First-principles data

According to SevenNet-l3i5 (machine-learned potential), In3Ga3AlP7 in R3m has a c44 of 31.08 GPa, a VRH Poisson's ratio of 0.257, an empirically predicted hardness H_V of 5.304 GPa, a speed of sound (longitudinal, polycrystalline) of 5.124 km/s, a transverse acoustic velocity v_T in polycrystalline form of 2.930 km/s and a Θ_D (elastic) of 340.3 K.